Ra₄Sr₂Se₃S₃ (C2, No. 5) was studied in hybrid DFT (HSE06) (remark: doubtful: it includes the strain energy of another functional's geometry), where its ΔE_mix vs. Immm Ra₂SrS₃ and Immm Ra₂SrSe₃ equals 6.881 meV atom⁻¹. Ra₂SrSeS₂ (C2/c, No. 15) was studied in HSE12 (remark: doubtful: it includes the strain energy of another functional's geometry), where its ΔE_mix vs. Immm Ra₂SrS₃ and Immm Ra₂SrSe₃ equals 6.080 meV atom⁻¹.